Calculated properties

PBEsol+SOC run on VSi5C6 [P3m1] finished: total magnetic moment per atom = 0.06 μB/atom
PBEsol+SOC run on TiFeNiAl [#216], +4.5% biaxial strain in the (001) plane finished: total magnetic moment per atom = 0.06 μB/atom
DFT (PBEsol) run on RbFeIrAs2 [#119] finished: total magnetic moment per atom = 0.07 μB/atom
HSE03 run on LaMn2Ge2N [Cmmm], +1% biaxial strain in the (001) plane finished: total magnetic moment per atom = 0.00 μB/atom
WC run on Fe4Pd5 [#139] finished: total magnetic moment per atom = 1.45 μB/atom
r2SCAN+SOC run on MoCo [#123], on the lattice of MoIr finished: total magnetic moment per atom = 0.81 μB/atom
WC run on PtNi4 [#87] finished: total magnetic moment per atom = 0.58 μB/atom
r2SCAN+rVV10 run on CaCoS2O8 [#12] finished: total magnetic moment per atom = 0.25 μB/atom